First-principles data

Within DD-RSH-CAM, Pb on Zn's site in MgZnO2 [Pmc21] (an ordered alloy) (remark: a further charge may be stable) is found to have a highest stable charge of 2 e and a lowest stable charge of 0.00 e.
Within HSE06, Rh(Al) in cubic ordered In0.25Al0.75P [P-43m] (atomically ordered alloy) (remark: a charge may not be stable) is found to have a highest stable charge of 2 e.
K(As) in monoclinic arsenic triselenide (Wyckoff position 4e, coordinated by 3 Se at 2.42 Å on average) was studied in r2SCAN+rVV10 with HSE06 band edges (remark: a further charge may be stable), where its highest stable charge equals 0.00 e and its lowest stable charge equals -2 e.
Ir(Zn) in zinc-blende ZnSe [F-43m] was studied in r2SCAN with HSE06 band edges, where its highest stable charge equals 2 e and its lowest stable charge equals -1 e.